Simulation summary

We ran r²SCAN on AlLaMn$_3$N$_4$ in Pmm2, no. 25 and found that its formation enthalpy is -0.92 eV/atom.
We ran r2SCAN+rVV10 on H$_2$HfMgO$_4$ in P2$_1$/c, no. 14 and found that its formation enthalpy is -2.61 eV/atom.
When O$_6$Ru$_2$S in P2$_1$/c, no. 14 is calculated with r2SCAN+U, the formation enthalpy is -1.13 eV/atom.
We ran r²SCAN on O$_6$PtSi$_2$ in P4$_2$/mnm, no. 136 and found that its formation enthalpy is -2.08 eV/atom.
We ran r²SCAN on Ga$_4$O$_5$ in C2/c, no. 15 and found that its formation enthalpy is -1.88 eV/atom.
When CoMoSi in Imma, no. 74 is calculated with r²SCAN, the formation enthalpy is -0.42 eV/atom.
We ran r2SCAN+U on Nb$_2$O$_6$V in Pbcn, no. 60 and found that its formation enthalpy is -2.88 eV/atom.
We ran r²SCAN on Ge$_7$P$_{16}$Sn in Pm, no. 6 and found that its formation enthalpy is 0.00 eV/atom.
When TiSnSi in Pm is calculated with r²SCAN, the formation enthalpy is -0.45 eV/atom.
When AgP$_3$Ru$_2$ in Pm, no. 6 is calculated with r2SCAN+rVV10, the formation enthalpy is -0.49 eV/atom.
When GeO$_3$Y in Pnma, no. 62 is calculated with r²SCAN, the formation enthalpy is -2.78 eV/atom.
When Cs$_3$Sb$_2$Tm in Ibam, no. 72 is calculated with r²SCAN, the formation enthalpy is -0.82 eV/atom.